DFT results

TiWMo2Se6Te2 (Cm, No. 8) was studied in optB88-vdW (remark: doubtful: it includes the strain energy of another functional's geometry), where its energy of formation equals -0.51 eV per atom.
TiW (Cmmm, No. 65) (+1% biaxial strain in the (001) plane) was studied in DFT-PBEsol, where its lattice constant a equals 3.172 Å, its lattice constant b equals 4.564 Å, its lattice constant c equals 4.358 Å, its density equals 12.20 g/cm³, its mean distance to the nearest neighbour equals 2.695 Å and its shortest distance from Ti to its first shell of neighbours equals 2.695 Å.